Simulation summary

formula	space group	functional	remark	net magnetic moment [μB per atom]
Mg2 Ni1 O4 Zn1	Cmmm	SCAN	not the ground state	0.25
Fe1 Ta5	C2/m	HSE12s	-	0.28